Q: What does LDA give for ordered Ge0.5Si2.5C (Pmm2)?
A: The density of states within about 0.2 eV of the Fermi level is 0.107 states/eV per atom.

Task: estimate the GGA-PBEsol result for In2Sc3La2N7 (R3m).
Answer: bulk modulus 169 GPa